{"formula": "rubidium chromium hafnium oxide RbCr₂HfO₈", "sg": "C2/m, monoclinic", "xc": "HSE06", "largest absolute integrated magnetization in any Cr atomic sphere [μB]": 0.74}
{"formula": "YIrB", "sg": "P-6m2", "xc": "r2SCAN", "main component V_zz of the EFG tensor at Ir [×10²¹ V/m²]": -7.79, "Ir-site field-gradient asymmetry parameter": 0.00, "magnitude of C_Q(Ir) [MHz]": 154, "position of the highest-frequency peak in the iridium NQR spectrum [MHz]": 76.8}
{"formula": "Cs₂OsCl₂F₄", "sg": "Fmmm, orthorhombic", "xc": "r²SCAN+rVV10", "main component V_zz of the EFG tensor at Os [×10²¹ V/m²]": 32.5, "Os-site field-gradient asymmetry parameter": 0.00}
{"formula": "strontium chromium nitride SrCrN₂", "sg": "P2₁/c, monoclinic", "xc": "r²SCAN with spin–orbit coupling", "Cr orbital moment for magnetization along [1 0 −0.84] [μB]": -0.018, "Cr orbital moment for magnetization along [0.86 0 1] [μB]": -0.014}
{"formula": "La3Rh8Pt", "sg": "R-3m", "xc": "r2SCAN", "main component V_zz of the EFG tensor at Pt [×10²¹ V/m²]": -27.5, "Pt-site field-gradient asymmetry parameter": 0.00}
{"formula": "Mn-Ni-Ga compound MnNi₉Ga₂", "sg": "P4/mmm, tetragonal", "xc": "r²SCAN with spin–orbit coupling", "MAE per unit volume [MJ/m³]": -0.11, "magnetic anisotropy energy (MAE) [meV per magnetic atom]": -0.016}
{"formula": "Ba3Zr2S7", "sg": "I4/mmm", "xc": "r²SCAN with spin–orbit coupling", "remark": "The undoped crystal's own electrons and holes change the coefficient by 10 μV/K or more up to 10¹⁸ per cm³ at 600 K and up to 10¹⁹ at 900 K, and the second set's often at heavier doping and lower temperature too. Those values, of which some even have their sign reversed, hang on the gap, and on giving electrons and holes the same relaxation time. r2SCAN usually makes a gap too narrow. HSE06 gives these bands a gap of 1.24 eV", "ratio of c-axis electrical conductivity to relaxation time at 600 K without doping [×10¹⁸ per Ω m s]": 0.00080, "ratio of c-axis electrical conductivity to relaxation time at 900 K without doping [×10¹⁸ per Ω m s]": 0.013}
{"formula": "barium indium selenide BaIn₂Se₄", "sg": "I422, tetragonal", "xc": "r²SCAN+rVV10", "√⟨u²⟩ per Cartesian component for Ba at 298 K [angstrom]": 0.123, "√⟨u²⟩ per Cartesian component for In at 298 K [angstrom]": 0.122, "√⟨u²⟩ per Cartesian component for Se at 298 K [angstrom]": 0.122}
{"formula": "Eu-Au-In compound EuAuIn₄", "sg": "Cmcm, orthorhombic", "xc": "r2SCAN", "magnitude of C_Q(Au) [MHz]": 45.0, "position of the highest-frequency peak in the gold NQR spectrum [MHz]": 22.6}
{"formula": "La-Pd-Au-Sn compound LaPdAuSn₂", "sg": "I4̄m2, tetragonal", "case": "Mössbauer signal from 197Au nuclei", "xc": "r2SCAN", "electric quadrupole splitting at the gold nucleus [mm/s]": -0.38, "main component V_zz of the EFG tensor at Au [×10²¹ V/m²]": -3.56, "Au-site field-gradient asymmetry parameter": 0.00}
{"formula": "SiO₂(001) [I4̄2d] (distorted by relaxation) on a NbN(100) [Fm3̄m] substrate", "xc": "r²SCAN+rVV10", "remark": "an idealized interface; this method failed its lab check", "relaxed-ion interfacial 1/C [m²/F]": 1.7, "relaxed-ion equivalent oxide thickness change ΔEOT [angstrom]": 0.6}
{"formula": "Fe-Ni-Ir compound FeNi₂Ir₃", "sg": "C2/m, monoclinic", "xc": "r²SCAN with spin–orbit coupling", "Fe orbital moment for magnetization along [−0.23 0 1] [μB]": 0.081, "Ni orbital moment for magnetization along [−0.23 0 1] [μB]": 0.040, "μ_orb of Ni (spins ∥ b) [μB]": 0.007}
{"formula": "Ca4MgSi2N6", "sg": "Fddd", "case": "V on Mg's site", "xc": "r²SCAN with HSE06 band edges", "number of unpaired spins in charge state +3": 0.00}
{"formula": "ordered In₀.₇₅Al₀.₂₅Sb", "sg": "I4̄2m, tetragonal", "case": "antimony on the indium site, Wyckoff 4d, x = 0, y = 0.5, z = 0.25", "xc": "HSE06", "remark": "further charges may be stable", "trap level E_t − E_v (+2/+1) [eV]": 0.37, "trap depth E_c − E_t (+2/+1) [eV]": 0.46, "trap level E_t − E_v (+1/0) [eV]": 0.72, "trap depth E_c − E_t (+1/0) [eV]": 0.11}
{"formula": "iron aluminum silicide Fe₂AlSi", "sg": "Pm3̄m, cubic", "xc": "r2SCAN", "Curie point T_c [K]": 18, "mean-field critical temperature [K]": 21, "Weiss constant θ [K]": 21, "magnon energy bandwidth [meV]": 97}
{"formula": "Ag-Au-Zn compound Ag₆AuZn₂", "sg": "C2/m, monoclinic", "xc": "r2SCAN", "main component V_zz of the EFG tensor at Au [×10²¹ V/m²]": -7.88, "Au-site field-gradient asymmetry parameter": 0.24, "magnitude of C_Q(Au) [MHz]": 104, "position of the highest-frequency peak in the gold NQR spectrum [MHz]": 52.6}
{"formula": "bismuth tin selenide Bi₂Sn₄Se₇", "sg": "C2/m, monoclinic", "xc": "r²SCAN with spin–orbit coupling", "remark": "The undoped crystal's own electrons and holes change the coefficient by 10 μV/K or more up to 10²⁰ per cm³ at 300 K, up to 10²⁰ at 600 K and up to 10²¹ at 900 K, and the second set's often at heavier doping and lower temperature too. Those values, of which some even have their sign reversed, hang on the overlap, and on giving electrons and holes the same relaxation time. r2SCAN can close a real gap. HSE06 gives these bands no gap", "Seebeck coeff. (intrinsic, 3rd most conductive direction, 300 K) [μV/K]": 35}
{"formula": "D019 Mn₃Ga", "case": "neutral gallium vacancy defect, in the gallium-rich limit", "xc": "r2SCAN", "remark": "ends as Mn on Ga's site, 4.8 Å from a vacancy of Mn", "change in total magnetic moment [μB]": -7.4}
{"formula": "sodium silver iridium chloride NaAg₂IrCl₈", "sg": "P2/m, monoclinic", "xc": "r²SCAN+rVV10", "magnitude of the Ir spin magnetic moment with spin-orbit coupling [μB]": 0.07}
{"formula": "PtS₂/BiBrTe heterobilayer", "xc": "r²SCAN+rVV10 with HSE06 band edges", "conduction band lineup (PtS₂ measured from BiBrTe) [eV]": 0.434}
{"formula": "VCoPdPt", "sg": "I-4m2", "xc": "r²SCAN with spin–orbit coupling", "MAE per unit volume [MJ/m³]": -1.60, "magnetic anisotropy energy (MAE) [meV per magnetic atom]": -0.27}
{"formula": "FeSi₂(110) [Cmce]/PbSe(111) [Fm3̄m] heterojunction", "xc": "r²SCAN+rVV10 with HSE06 band edges", "remark": "this method missed its lab check", "conduction band lineup (FeSi₂ measured from PbSe) [eV]": 1.20}
{"formula": "scandium rhodium silicide ScRhSi₂", "sg": "Pnma, orthorhombic", "case": "conduction electrons", "xc": "HSE06 with spin–orbit coupling", "thermopower S with 1e+18 carriers/cm³ at 600 K [μV/K]": 4, "thermopower S with 1e+19 carriers/cm³ at 600 K [μV/K]": 4, "thermopower S with 1e+20 carriers/cm³ at 600 K [μV/K]": 4}
{"formula": "Cs₆I₂Br₃", "sg": "C2/m, monoclinic", "xc": "HSE06", "calculated electronic band gap [eV]": 0.5}
{"formula": "Ca-Pt-Zn compound CaPt₂Zn₉", "sg": "I4₁/amd, tetragonal", "xc": "r2SCAN", "main component V_zz of the EFG tensor at Pt [×10²¹ V/m²]": 12.4, "Pt-site field-gradient asymmetry parameter": 0.73}
{"formula": "Rb₂VCl₄F", "sg": "P4/mmm, tetragonal", "xc": "r²SCAN with spin–orbit coupling", "m_orb(V) for M ∥ a [μB]": -0.038}
{"formula": "Sc2NiIrIn4", "sg": "Amm2", "xc": "r2SCAN", "magnitude of C_Q(Ir) [MHz]": 134, "position of the highest-frequency peak in the iridium NQR spectrum [MHz]": 67.9}
{"formula": "cesium palladium mercury hydride Cs₂PdHg₂H₄", "sg": "I4/mmm, tetragonal", "xc": "r2SCAN", "magnitude of C_Q(Hg) [MHz]": 419, "position of the highest-frequency peak in the mercury NQR spectrum [MHz]": 210}
{"formula": "magnesium iron oxide Mg₃Fe₂O₅", "sg": "P1̄, triclinic", "xc": "r2SCAN", "Weiss constant θ [K]": 83}
{"formula": "rubidium mercury selenide Rb₆HgSe₄", "sg": "P6₃mc, hexagonal", "xc": "r²SCAN+rVV10", "main component V_zz of the EFG tensor at Hg [×10²¹ V/m²]": 2.15, "Hg-site field-gradient asymmetry parameter": 0.00, "magnitude of C_Q(Hg) [MHz]": 20.1, "position of the highest-frequency peak in the mercury NQR spectrum [MHz]": 10.0}
{"formula": "tetragonal Heusler Pt₂MnGa", "xc": "r²SCAN with spin–orbit coupling", "m_L(Pt) with spins along the c direction [μB]": 0.039, "m_L(Mn) with spins along the c direction [μB]": 0.045, "m_L(Ga) with spins along the c direction [μB]": 0.001, "m_orb(Pt) for M ∥ a [μB]": 0.023, "m_orb(Mn) for M ∥ a [μB]": 0.028, "m_orb(Ga) for M ∥ a [μB]": -0.002}
{"formula": "chalcopyrite CdSiAs2", "sg": "I-42d", "case": "Co on Cd's site", "xc": "HSE06", "trap level E_t − E_v (0/-1) [eV]": 1.15, "trap depth E_c − E_t (0/-1) [eV]": 0.27}